Computed values

chalcopyrite cadmium silicon diarsenide
functional: SevenNet-l3i5 (machine-learned potential)
formation energy: -0.1 eV per atom
lab value: formation enthalpy -74.5 kJ/mol

Bi2InLa (P6/mmm)
functional: PBEsol
formation energy: -0.5 eV per atom

Fe7V6 (R-3m)
functional: PBEsol
remark: doubtful
formation energy: -0.2 eV per atom

CGaTi3 (Pm-3m)
functional: TPSS
formation energy: -0.7 eV per atom

GePdS (Pca21)
functional: PBEsol
formation energy: -0.5 eV per atom

AgAlSTe (C2), C2 order
functional: PBEsol
formation energy: -0.5 eV per atom

NScSnTi (P-6m2)
functional: r2SCAN
formation energy: -1.3 eV per atom

Al3PBi2 (P4/mmm)
functional: MS-PBEl
formation energy: 0.2 eV per atom